Ru replacing Si at the (101) twin boundary in NiSi with the MnP structure, most stable site, one solute atom per 1.01 nm² by r2SCAN meta-GGA => shortest Ru–Si interatomic distance involving the solute 2.41 Å, shortest Ru–Ni interatomic distance involving the solute 2.66 Å, Bader charge of the Ru solute -0.37 e, Voronoi cell volume of the Ru solute 14.8 Å³